DFT results

Formula & Space group & System & Method & Remark & Electron effective mass [m0] \\
\hline
weberite-type NbLa₃O₇ & Pnma, orthorhombic & +2.4% (100) biaxial strain, out-of-plane dimension fixed & r²SCAN & doubtful & 1.51 \\